{"compound": "KRbSn2O3", "space_group": "R-3m", "system": "biaxially strained by -0.8% in the (0001) plane", "method": "SCAN", "calculated band gap [eV]": 1.1}
{"compound": "SrScC4", "space_group": "C2/m", "method": "PET-OMat-S (machine-learned potential)", "remark": "without LO-TO splitting", "highest zone-center phonon [cm⁻¹]": 1711}
{"compound": "BiSbSTe2", "space_group": "R3m", "system": "biaxially strained by +2.4% in the (0001) plane", "method": "PBE+D3(BJ)", "strain normal to the (0001) plane [%]": -2.783}
{"compound": "Ge4SSe2Te", "space_group": "Pm", "method": "r2SCAN+rVV10", "remark": "doubtful: it includes the strain energy of another functional's geometry", "formation energy [eV per atom]": -0.1}
{"compound": "Hf4AgCu", "space_group": "C2/m", "system": "-1% uniaxial strain along [001]", "method": "PBEsol", "calculated band gap [eV]": 0.0}
{"compound": "orthorhombic perovskite calcium manganite", "method": "PBE", "remark": "not the ground state", "magnetic moment [μB per atom]": 0.6}
{"compound": "wurtzite beryllium oxide", "space_group": "P63mc", "system": "ε_biax = +2.4% in the (10-10) plane, all other strains zero", "method": "RPBE", "calculated band gap [eV]": 7.2, "experiment": "unstrained BeO (bromellite, P63mc): band gap = 10.2 eV"}
{"compound": "Cr2O3 (chromia)", "space_group": "R-3c", "system": "+2.25% axial strain in the [11-20] direction", "method": "PBE+U", "largest spin moment on one atom [μB]": 2.918, "experiment": "unstrained Cr2O3 (R-3c): ordered moment = 2.8 μB (for Cr, 4.2 K)"}